First-principles data

Crystal & Symmetry & Theory & Result \\
\hline
LaRu2Si2B & P4/mmm & r²SCAN & ρ_0λ along c 11.71 10⁻¹⁶ Ω m² \\
LiMgVO4 & Cmcm & r²SCAN & formation enthalpy -2.8 eV per atom \\